{"formula": "a-In-Ga-O (cation ratio In:Ga = 1:2)", "case": "Ga atom (bonded to 5 O; 3.93 Å from the defect) at an O vacancy holding one H (charge -1; as H on metal; the missing O was bonded to 3 In and 1 Ga; nearest metals Ga at 1.8 Å, In at 2.2 Å, In at 2.4 Å, In at 2.7 Å and Ga at 2.8 Å)", "xc": "LAK on r²SCAN geometries", "remark": "such values missed their lab check; a learned potential made the glass; metals trap two of the electrons, and in HSE06 such forms are almost never as stable as charge +1; includes a lasting rearrangement of the glass", "⁷¹Ga quadrupolar coupling constant C_Q [MHz]": -27.1}
{"formula": "a-In-Ga-O (cation ratio In:Ga = 2:1)", "case": "Ga atom (neighbours O at 1.88, 1.91, 1.96 and 2.21 Å; H at 1.56 Å; nearest metal Ga at 2.79 Å; 1.56 Å from the defect) at interstitial H (charge -1; as H on metal; nearest metals Ga at 1.6 Å, In at 2.1 Å, Ga at 3.0 Å, Ga at 3.1 Å and Ga at 3.4 Å)", "xc": "HSE06 on r²SCAN geometries", "remark": "such values missed their lab check; a learned potential made the glass; usually not the lowest form at this charge", "⁷¹Ga quadrupolar coupling constant C_Q [MHz]": 12.9, "η (EFG)": 0.69}
{"formula": "a-In-Ga-O (cation ratio In:Ga = 3:1)", "case": "Ga atom (bonded to 6 O; 3.34 Å from the defect) at an O vacancy holding one H (charge +1; as H on metal; the missing O was bonded to 4 In; nearest metals In at 2.2 Å, In at 2.4 Å, In at 2.6 Å, In at 2.7 Å and Ga at 2.9 Å)", "xc": "LAK on r²SCAN geometries", "remark": "such values missed their lab check; a learned potential made the glass", "⁷¹Ga quadrupolar coupling constant C_Q [MHz]": 19.1}
{"formula": "a-In-Ga-O (cation ratio In:Ga = 1:5)", "case": "Ga atom (bonded to 5 O at 1.88 to 1.98 Å), non-defective cell, melt-quench realization 5", "xc": "HSE06 on r²SCAN geometries", "remark": "such values missed their lab check; a learned potential made the glass", "⁷¹Ga quadrupolar coupling constant C_Q [MHz]": 23.4}
{"formula": "In-Ga-Zn oxide (amorphous, 1:4:1 metal atomic ratio)", "case": "Ga atom (bonded to 4 O; 3.45 Å from the defect) at interstitial H (charge +1; as a hydroxyl; nearest metals Ga at 2.4 Å, Ga at 2.4 Å, Ga at 2.8 Å, Zn at 3.0 Å and Ga at 3.1 Å)", "xc": "HSE06 on r²SCAN geometries", "remark": "such values missed their lab check; a learned potential made the glass", "⁷¹Ga quadrupolar coupling constant C_Q [MHz]": 19.4}
{"formula": "a-Ga-Zn-O (cation ratio Ga:Zn = 5:1)", "case": "Ga atom (bonded to 5 O at 1.88 to 1.99 Å), non-defective cell, melt-quench realization 6", "xc": "HSE06 on r²SCAN geometries", "remark": "such values missed their lab check; a learned potential made the glass", "⁷¹Ga quadrupolar coupling constant C_Q [MHz]": 15.3}
{"formula": "In-Ga-Zn oxide (amorphous, 2:1:3 metal atomic ratio)", "case": "Ga atom (bonded to 4 O at 1.81 to 1.84 Å), non-defective cell, melt-quench realization 3", "xc": "r²SCAN", "remark": "such values missed their lab check; a learned potential made the glass", "⁷¹Ga quadrupolar coupling constant C_Q [MHz]": 9.5, "η (EFG)": 0.88}
{"formula": "amorphous Ga-Zn oxide (Ga:Zn = 1:2)", "case": "Ga atom (bonded to 5 O at 1.81 to 2.08 Å), defect-free, quenched sample 5", "xc": "r²SCAN", "remark": "such values missed their lab check; a learned potential made the glass", "⁷¹Ga quadrupolar coupling constant C_Q [MHz]": -23.6, "η (EFG)": 0.22}
{"formula": "In-Ga-Zn oxide (amorphous, 2:3:1 metal atomic ratio)", "case": "Ga atom (bonded to 4 O at 1.80 to 1.90 Å), non-defective cell, melt-quench realization 6", "xc": "r²SCAN", "remark": "such values missed their lab check; a learned potential made the glass", "⁷¹Ga quadrupolar coupling constant C_Q [MHz]": 27.7, "η (EFG)": 0.40}
{"formula": "a-Ga-Zn-O (cation ratio Ga:Zn = 1:1)", "case": "Ga atom (bonded to 4 O; 3.05 Å from the defect) at interstitial H (charge -1; as H on metal; nearest metals Zn at 1.7 Å, Zn at 1.8 Å, Ga at 3.0 Å, Ga at 3.1 Å and Ga at 3.1 Å)", "xc": "LAK on r²SCAN geometries", "remark": "such values missed their lab check; a learned potential made the glass; usually not the lowest form at this charge", "⁷¹Ga quadrupolar coupling constant C_Q [MHz]": 14.6}
{"formula": "In-Ga-Zn oxide (amorphous, 1:2:1 metal atomic ratio)", "case": "Ga atom (bonded to 4 O at 1.80 to 1.95 Å), non-defective cell, melt-quench realization 7", "xc": "HSE06 on r²SCAN geometries", "remark": "such values missed their lab check; a learned potential made the glass", "⁷¹Ga quadrupolar coupling constant C_Q [MHz]": -21.2}
{"formula": "a-Ga-Zn-O (cation ratio Ga:Zn = 1:5)", "case": "Ga atom (neighbours O at 1.83, 1.84 and 1.86 Å; H at 1.60 Å; nearest metal Zn at 2.89 Å; 1.6 Å from the defect) at an O vacancy holding one H (charge +1; as H on metal; the missing O was bonded to 1 Ga and 3 Zn; nearest metals Ga at 1.8 Å, Zn at 2.0 Å, Zn at 2.5 Å, Zn at 2.7 Å and Ga at 3.2 Å)", "xc": "HSE06 on r²SCAN geometries", "remark": "such values missed their lab check; a learned potential made the glass", "⁷¹Ga quadrupolar coupling constant C_Q [MHz]": 14.8, "η (EFG)": 0.85}
{"formula": "In-Ga-Zn oxide (amorphous, 3:2:1 metal atomic ratio)", "case": "Ga atom (neighbours O at 1.81, 1.85 and 1.93 Å; H at 1.66 Å; nearest metal In at 3.16 Å; 1.66 Å from the defect) at an O vacancy holding one H (charge +1; as H on metal; the missing O was bonded to 2 In, 1 Ga and 1 Zn; nearest metals Ga at 1.9 Å, Zn at 2.1 Å, In at 2.3 Å, In at 2.7 Å and In at 3.2 Å)", "xc": "r²SCAN", "remark": "such values missed their lab check; a learned potential made the glass", "⁷¹Ga quadrupolar coupling constant C_Q [MHz]": -17.5, "η (EFG)": 0.73}
{"formula": "a-Ga2O3", "case": "Ga atom (bonded to 5 O; to 4 O without the defect; 3.69 Å from the defect) at an O vacancy (charge +2; the missing O was bonded to 3 Ga; nearest metals Ga at 2.0 Å, Ga at 2.2 Å, Ga at 2.6 Å, Ga at 3.1 Å and Ga at 3.4 Å)", "xc": "LAK on r²SCAN geometries", "remark": "such values missed their lab check; a learned potential made the glass", "⁷¹Ga quadrupolar coupling constant C_Q [MHz]": 11.4}
{"formula": "a-Ga-Zn-O (cation ratio Ga:Zn = 2:1)", "case": "Ga atom (bonded to 4 O; 2.67 Å from the defect) at an O vacancy (charge +2; the missing O was bonded to 3 Ga; nearest metals Ga at 2.3 Å, Ga at 2.4 Å, Ga at 2.7 Å, Zn at 2.9 Å and Ga at 3.1 Å)", "xc": "LAK on r²SCAN geometries", "remark": "such values missed their lab check; a learned potential made the glass; includes a lasting rearrangement of the glass", "⁷¹Ga quadrupolar coupling constant C_Q [MHz]": -20.5}
{"formula": "a-InGaZnO4 at a low density of 5.24 g/cm³", "case": "Ga atom (bonded to 4 O; 2.24 Å from the defect) at an O vacancy holding one H (charge -1; as H on metal; the missing O was bonded to 1 In, 1 Ga and 1 Zn; nearest metals Ga at 1.5 Å, Zn at 1.7 Å, In at 2.3 Å, Zn at 3.0 Å and Zn at 3.3 Å)", "xc": "HSE06 on r²SCAN geometries", "remark": "such values missed their lab check; a learned potential made the glass; it may ionize in a larger cell; metals trap two of the electrons, and in HSE06 such forms are almost never as stable as charge +1", "⁷¹Ga quadrupolar coupling constant C_Q [MHz]": 13.3}